Au₃Sr₂Ge (space group R3̄m), (0001) biaxial strain, ε = +0.75% | r²SCAN | computed band gap 0.00 eV
Sc2Zn3Al (space group Cm) | r²SCAN+SOC | energy of formation -0.45 eV/atom
Au₂SiS₃ (space group Cc) | vdW-DF-C09 | volume 19.8 Å³/atom
Cd₂BaO₃ (space group P3̄m1) | HSE06 | computed band gap 1.95 eV
NiPd₂Ta (space group P4/mmm), (001) biaxial strain, ε = -3.6% | r²SCAN | volume 13.8 Å³/atom
W₃Nb (space group P4/mmm) | LAK | volume 17.0 Å³/atom
L12 Rh₃V, uniaxially strained by +2.4% along [001] | LDA | density of states within about 0.2 eV of the Fermi level 0.604 states/eV per atom | mean Fermi velocity 4.843 10⁵ m/s | energy relative to the unstrained cell 8.059 meV/atom | uniaxial stress, positive in tension 8.089 GPa
AuPtRhZr (space group Pmmm) | LDA | density of states within about 0.2 eV of the Fermi level 0.111 states/eV per atom